Computed values

At the r2SCAN level, Ga2Ge3La4Si3 (C2) shows a DOS near EF (about ±0.4 eV) of 0.390 states/eV per atom, a max. Γ phonon freq. (computed cell) of 416.0 cm^-1 and an energy relative to the composition-weighted average of La2GaSi3 and La2GaGe3 in their Imm2 forms of 1.444 meV per atom.
According to GFN1-xTB (tight binding), Nb4Se7S (P3m1) (remark: doubtful: it relaxed to a cell whose proportions differ from the given one's by over 8%) has a DOS near EF (about ±0.4 eV) of 1.047 states/eV per atom, a max. Γ phonon freq. (computed cell) of 342.3 cm^-1 and an energy relative to the composition-weighted average of NbSe2 and NbS2 in their P-3m1 forms of -34.58 meV per atom.
According to r2SCAN, Ag2PdY3 (C2/m) has a DOS near EF (about ±0.4 eV) of 0.647 states/eV per atom.
According to LDA, Ti4In (Immm) has a DOS near EF (about ±0.4 eV) of 1.368 states/eV per atom.
According to rVV10, AgAlSc (Amm2) has a DOS near EF (about ±0.4 eV) of 0.710 states/eV per atom.
According to LDA, GeSi4Sn (P3m1) has a DOS near EF (about ±0.4 eV) of 0.098 states/eV per atom.
At the r2SCAN level, CaInLa2N (P4/mmm) shows a DOS near EF (about ±0.4 eV) of 0.409 states/eV per atom and a max. Γ phonon freq. (computed cell) of 368.8 cm^-1.
According to r2SCAN, CN2NbV2 (Imm2) has a DOS near EF (about ±0.4 eV) of 0.279 states/eV per atom.
At the PBEsol level, C4CaFe4La3 (I4mm) shows a DOS near EF (about ±0.4 eV) of 0.941 states/eV per atom, a Voigt–Reuss–Hill shear modulus of 28.99 GPa, a Young's modulus (Voigt–Reuss–Hill average) of 76.73 GPa, a max. Γ phonon freq. (computed cell) of 582.5 cm^-1, an energy relative to the composition-weighted average of CaFeC and LaFeC in their P4/nmm forms of 9.231 meV per atom and a Hill-averaged Poisson ratio of 0.323.
At the PBEsol level, AgPtZr4 (P4/mmm) shows a DOS near EF (about ±0.4 eV) of 0.645 states/eV per atom.
According to TPSS, AuBiGe (P3m1) has a DOS near EF (about ±0.4 eV) of 0.461 states/eV per atom.
At the r2SCAN level, TaN (P63/mmc) shows a DOS near EF (about ±0.4 eV) of 0.258 states/eV per atom and a max. Γ phonon freq. (computed cell) of 602.0 cm^-1.
According to HSE06, CoFe2NiP4Pd4 (I-42m) ([100]–[001] shear strain: +6.75%) has a DOS near EF (about ±0.4 eV) of 0.222 states/eV per atom, an E(ε) − E(0) of 10.09 meV per atom and a shearing stress (τ) of 4.016 GPa.
According to PBEsol, As6Ge3MgZn2 (C2) (in the Zn2CdGe3As6 lattice) has a DOS near EF (about ±0.4 eV) of 0.134 states/eV per atom.
At the SCAN+rVV10 level, Ag5Hf (P4/mmm) shows a DOS near EF (about ±0.4 eV) of 0.481 states/eV per atom.
According to r2SCAN, TaV (Pm-3m) (superlattice with 1/1 periodicity) has a DOS near EF (about ±0.4 eV) of 1.557 states/eV per atom, an unscreened plasma energy averaged over polarisation directions of 8.189 eV and a bulk resistivity × MFP, directional mean of 3.946 10⁻¹⁶ Ω m².
At the rMS-RPBEl level, Hf2ZrGa3Al6 (Fmmm) (at 6 GPa) shows a DOS near EF (about ±0.4 eV) of 0.303 states/eV per atom.
At the r2SCAN+SOC level, AuBa2Cu (P63/mmc) shows a DOS near EF (about ±0.4 eV) of 0.753 states/eV per atom and an energy relative to the composition-weighted average of BaCu and BaAu in their P63/mmc forms of -50.27 meV per atom.
According to PBEsol, FrH2Pd (Cmcm) has a DOS near EF (about ±0.4 eV) of 0.134 states/eV per atom, a Voigt–Reuss–Hill shear modulus of 7.20 GPa, a Young's modulus (Voigt–Reuss–Hill average) of 19.41 GPa, a Hill-averaged Poisson ratio of 0.347, a longitudinal acoustic velocity (polycrystalline average) of 2.230 km s⁻¹ and a polycrystalline shear wave velocity of 1.079 km s⁻¹.
According to SCAN+rVV10, Ni4SnY (Cmmm) has a DOS near EF (about ±0.4 eV) of 0.752 states/eV per atom.
At the HSE06 level, Si2GeC (P-4m2) shows a DOS near EF (about ±0.4 eV) of 0.099 states/eV per atom.
According to HSE06, Ag5Ge (Amm2) has a DOS near EF (about ±0.4 eV) of 0.292 states/eV per atom.
According to WC, As4CdGeHgSn (I-4) has a DOS near EF (about ±0.4 eV) of 0.197 states/eV per atom.
At the r2SCAN+SOC level, Ta3P5 (Cmcm) (+1.5% biaxial strain in the (010) plane) shows a DOS near EF (about ±0.4 eV) of 0.483 states/eV per atom.